First-principles data

monoclinic hafnium oxide [P2_1/c, No. 14], complex of indium at the hafnium position and interstitial lithium, charge -1, spin 1/2, about C1 symmetry, nucleus: In with 7 O at 2.14 to 2.42 Å and 1 Li at 2.42 Å, part of the defect, 4.95 Å from the atom with the most spin | PBEsol on HSE06 geometries (remark: this charge is never the stable one) | indium-115 quadrupole coupling constant eQV_zz/h 85.8 MHz | spin-up minus spin-down electron count in the atom's Voronoi cell 0.001 electrons
bixbyite indium oxide [Ia-3, No. 206], complex of silicon at the indium position and zinc at the indium position, charge +1, spin 1/2, on the In site with 6 O at a mean 2.19 Å and the In site with 6 O at a mean 2.19 Å, about C1 symmetry, nucleus: In with 5 O at 2.09 to 2.19 Å, 4.31 Å from the atom with the most spin | HSE06 (remark: a lower, rearranged state exists) | indium-115 quadrupole coupling constant eQV_zz/h 284 MHz | η_EFG 0.54 | spin-up minus spin-down electron count in the atom's Voronoi cell -0.001 electrons | net s-electron spin within the atom's projector augmented-wave sphere -0.001 electrons | p-projected spin magnetization within the atom's PAW sphere -0.001 electrons
wurtzite gallium nitride, complex of calcium at the gallium position and indium at the gallium position, charge 0, spin 1/2, about C1 symmetry, nucleus: In with 4 N at 2.07 to 2.12 Å, part of the defect, 4.89 Å from the atom with the most spin | HSE06 | indium-115 quadrupole coupling constant eQV_zz/h -93.5 MHz | η_EFG 0.37 | spin-up minus spin-down electron count in the atom's Voronoi cell 0.000 electrons
β-gallium oxide, complex of indium at the gallium position and a missing gallium atom, charge -1, spin 1, on the Ga site with 4 O at a mean 1.84 Å and the Ga site with 6 O at a mean 2.00 Å, about Cs symmetry, nucleus: In with 6 O at 2.08 to 2.23 Å, part of the defect, 3.51 Å from the atom with the most spin | HSE06 | indium-115 quadrupole coupling constant eQV_zz/h 135 MHz | η_EFG 0.36 | spin-up minus spin-down electron count in the atom's Voronoi cell 0.000 electrons
monoclinic IGZO [P2/m, No. 10], complex of tungsten at the indium position and a missing zinc atom, Ga and Zn ordered in rows, charge 0, spin 1/2, on the In site with 6 O at a mean 2.19 Å, about C1 symmetry, nucleus: In with 6 O at 2.15 to 2.23 Å, 3.34 Å from the atom with the most spin | r2SCAN on HSE06 geometries (remark: sensitive to the k-mesh) | indium-115 quadrupole coupling constant eQV_zz/h 199 MHz | spin-up minus spin-down electron count in the atom's Voronoi cell 0.019 electrons
tetragonal rutile tin dioxide, complex of indium at the tin position and indium at the tin position, charge +1, spin 3/2, about C1 symmetry, nucleus: In with 6 O at 2.07 to 2.30 Å, part of the defect, 2.29 Å from the atom with the most spin | HSE06 (remark: a lower, rearranged state exists; a state with opposed spins is lower; the ground state is unsure) | indium-115 quadrupole coupling constant eQV_zz/h 219 MHz | η_EFG 0.03 | spin-up minus spin-down electron count in the atom's Voronoi cell -0.009 electrons | net s-electron spin within the atom's projector augmented-wave sphere -0.004 electrons | p-projected spin magnetization within the atom's PAW sphere -0.008 electrons | integrated d spin density inside the atomic PAW sphere -0.002 electrons
C [Fd-3m], In on C's site, charge 0, spin 1/2, about C3v symmetry, nucleus: In with 12 C at 1.89 to 2.61 Å, part of the defect, 1.95 Å from the atom with the most spin | HSE06 | indium-115 quadrupole coupling constant eQV_zz/h 811 MHz | η_EFG 0.00 | spin-up minus spin-down electron count in the atom's Voronoi cell 0.077 electrons | net s-electron spin within the atom's projector augmented-wave sphere -0.007 electrons | p-projected spin magnetization within the atom's PAW sphere 0.127 electrons | integrated d spin density inside the atomic PAW sphere 0.043 electrons